PBEsol predicts that Ba₄In₂O (P2₁/m) has a N(E) within ~0.4 eV of EF of 0.803 states/eV per atom.
HSE06 gives a (110) slab of Ti₅Ru₄Rh (P4/mmm) (film thickness 8.6 Å) a calculated energy gap of 0.00 eV.
r2SCAN+D3(BJ) predicts that Bi₂Sb₄S₃Te₆ (Cm) has a mh* (harmonic average over directions) of 0.366 m₀.
r2SCAN+D3(BJ) predicts that a (110) slab of Nb₃W₄Mo₄ (C2/m) (film thickness 8.9 Å) (remark: doubtful: it includes the strain energy of another functional's geometry) has a surface energy γ of 3.68 J m⁻².
r2SCAN predicts that neutral V_{Ge} in Ba₄SiGe (R3̄m) (24-atom supercell) has a mean outward NN displacement Δr around the defect of 0.109 angstrom and a maximum host-atom displacement Δr_max of 0.116 angstrom.
PBEsol predicts that a (110) slab of WSi (P4/nmm) (film thickness 11.2 Å) has a N(E) within ~0.2 eV of EF of 0.454 states/eV per atom.
MEAM (force field) predicts that Mn₃Fe₄Co₂Ni (Pmmm) has a lowest zone-center optical phonon frequency (negative if imaginary) of 51.87 cm^-1.
rev-vdW-DF2 predicts that a neutral Sb-on-Sc antisite in SrScSb (I4/mmm) (30-atom cell) has a N(E) within ~0.4 eV of EF of 0.877 states/eV per atom.